Calculated properties

* NiGa in P6/mmm, hydrogen interstitial (H_i): r²SCAN binding energy of a single interstitial H atom -0.59 eV, change in cell volume induced by one extra hydrogen atom 2.7 Å3, H-induced change in net cell magnetic moment (one atom added) 0.00 Bohr magnetons
* HfPd3 in Pm-3m: PBE mass per unit volume 12.77 g cm⁻³, E_hull (compound itself excluded from the hull) 13 meV per atom, cohesive energy 5.24 eV per atom, density of states at the Fermi energy 0.15 per eV per atom
* KPdGe in P4/nmm: r2SCAN+rVV10 mass per unit volume 4.87 g cm⁻³, E_hull (compound itself excluded from the hull) 25 meV per atom, cohesive energy 3.50 eV per atom, density of states at the Fermi energy 0.33 per eV per atom
* La2Hf5Be12 in R-3m: r²SCAN mass per unit volume 7.51 g cm⁻³, E_hull (compound itself excluded from the hull) 55 meV per atom, cohesive energy 4.62 eV per atom, density of states at the Fermi energy 0.46 per eV per atom
* BaMgGe in P4/nmm: r²SCAN magnetization M 0.00 μ_B/atom
* Hf on nitride planes Al·Al·Al·Al·Al·Al·Al·Al·Al·Al·Al·Al on GaN at −1% strain: PBE (remark: planes in order from the GaN) 2DEG density 28.4 10¹²/cm², mean energy barrier height 1.38 eV, minimum nitride-plane buckling 0.59 Å, depth of the two-dimensional electron system (2DES) 11.2 Å, subband splitting energy 0.333 eV
* YZrBi in P4/nmm, (001) surface plane: PBE surface formation energy 0.72 J/m2
* NdPt2Si2 in P4/nmm, hydrogen interstitial (H_i): r²SCAN (remark: 4f moments left out) binding energy of a single interstitial H atom -0.45 eV, change in cell volume induced by one extra hydrogen atom 2.1 Å3, H-induced change in net cell magnetic moment (one atom added) 0.00 Bohr magnetons
* In2O3: In2O3 with 2 F and 1 H added, in charge state −1, structure b22f53: r²SCAN energy relative to the starting structure -0.51 eV
* Nd3AlTi3O12 in P1: r²SCAN shear modulus 92 GPa, elastic modulus 236 GPa
* TbNiAl in P-62m: r²SCAN formation enthalpy -0.61 eV per atom
* orthorhombic CsPbBr3, bromine-site selenium (Se_Br): r2SCAN+rVV10 room-temperature spectral width of the acceptor emission 0.49 eV, Huang–Rhys parameter S of the defect center 72.8
* C15 LaRu2: r²SCAN mass per unit volume 10.02 g cm⁻³, E_hull (compound itself excluded from the hull) 62 meV per atom, cohesive energy 5.60 eV per atom, density of states at the Fermi energy 1.03 per eV per atom
* Si: the Si(001) surface with 1 O, 1 Si and 1 H added, structure 2b08fc: PBEsol energy relative to the starting structure -1.52 eV
* AgGaSnS4 in I-4: r2SCAN+rVV10 mass per unit volume 4.31 g cm⁻³, E_hull (compound itself excluded from the hull) 37 meV per atom, cohesive energy 3.68 eV per atom
* YBiCl6 in R-3: r2SCAN+rVV10 V/N 27.9 Å^3/atom
* InTe2 in C2/m: r2SCAN+rVV10 computed band gap Eg 0.00 eV
* Li2CdCl4 in I-42m, no spin: r²SCAN mass per unit volume 2.57 g cm⁻³
* PtInCl7 in C222, (100) surface plane: r2SCAN+rVV10 surface formation energy 0.20 J/m2
* BiGa2Al(BO3)4 in C2: r²SCAN magnetization M 0.00 μ_B/atom
* Ta2CS in P63/mmc, (0001) surface: r2SCAN+rVV10 surface formation energy 0.97 J/m2
* alpha-NaAlO2 in R-3m: r²SCAN mass per unit volume 3.63 g cm⁻³, E_hull (compound itself excluded from the hull) 28 meV per atom, cohesive energy 5.37 eV per atom [observed: density = 3.61 g/cm³ (α-NaFeO2 type, high-pressure form, synthesised at 110 kbar and 900 C)]
* TiMoRu2As2 in P21/m, (100) surface plane: PET-MAD E_ads(N2, molecular) (MLIP energies and geometries) -0.55 eV
* CuNbTe2 in P63mc: r2SCAN+rVV10 V/N 22.9 Å^3/atom
* CsPaO3 in C2/m: r²SCAN magnetization M 0.00 μ_B/atom
* LiIrS2 in P-3m1: r2SCAN+rVV10 formation enthalpy -0.88 eV per atom
* YPd3S4 in Pm-3n: r2SCAN+rVV10 V/N 18.4 Å^3/atom
* PbFCl-type LaSF: r2SCAN+D4 magnetization M 0.00 μ_B/atom
* LiPaO3 in Immm: HSE06 computed band gap Eg 4.33 eV
* CoAl3O6 in R3: r²SCAN compression modulus 259 GPa
* Mg2Ir5B2As in P4/mbm: r²SCAN magnetization M 0.00 μ_B/atom
* SrTbAl4 in Imm2: r²SCAN formation enthalpy -0.35 eV per atom